{"compound": "α-cristobalite SiO2(101) with 4.9 single silanols per nm²", "system": "reaction O-H* + SiH(NMe2)3 → O-Si(NMe2)3* + H2 (first ligand exchange), 1.63 nm² cell", "method": "r²SCAN+rVV10", "Bader net atomic charge on the reacting O atom, transition state [e]": -1.56, "Bader net atomic charge on the reacting Si atom, transition state [e]": 3.15}